Within r²SCAN+rVV10//rev-vdW-DF2, Mo/N-terminated β-Mo₂N(001) with adsorbed Mo(C₆H₆)₂ (remark: the same calculation in rev-vdW-DF2 missed its lab check on binding energies; an adsorbed state has a lower form, perhaps behind a barrier) is found to have an adsorption Gibbs free energy ΔG_ads(T, p) at T = 300 °C and p = 10 Pa, harmonic approximation of -0.38 eV and an adsorption Gibbs free energy ΔG_ads(T, p) at T = 400 °C and p = 10 Pa, harmonic approximation of -0.12 eV. Within r²SCAN+rVV10 on rescaled r²SCAN geometries, interstitial oxygen diffusion in Ta₅N₆ [#193] (remark: not checked against measurements; the real crystal is probably full of vacancies, unlike this ideal one; a lower path may have been missed) is found to have a migration barrier for 3D diffusion without ZPE correction of 2.49 eV and an activation energy for three-dimensional migration including r2SCAN zero-point energy of 2.47 eV. Within r²SCAN, a Ga atom (bonded to 4 O; 3.85 Å from the defect) at an O vacancy with one H 3.0 Å away (charge -1; as H on metal; the missing O was bonded to 1 In and 2 Zn; the metals nearest to the vacant site are In at 1.5 Å, Zn at 1.7 Å, Zn at 2.6 Å, Ga at 3.1 Å and Zn at 3.1 Å) in amorphous multicomponent oxide with In, Ga and Zn cations in a mole ratio of 1:1:4 (remark: such values missed their lab check; a learned potential made the glass; metals trap two of the electrons, and in HSE06 such forms are almost never as stable as charge +1) is found to have a ⁷¹Ga quadrupolar coupling constant C_Q of 11.8 MHz and a quadrupole asymmetry parameter η of 0.60. Cl on O's site in amorphous In-Ga-Zn oxide (In:Ga:Zn = 5:1:6) (at an O site originally bonded to Ga at 1.87 Å, Zn at 2.02 Å, Zn at 2.10 Å, Zn at 2.14 Å, Fermi level at the conduction band minimum, against ½Cl2 and ½O2) was studied in r²SCAN (remark: a learned potential made the glass; not checked against measurements; one site in one model; may include the glass's own relaxation; includes a lasting rearrangement of the glass), where its charged-state formation energy (q = +1) equals 0.22 eV.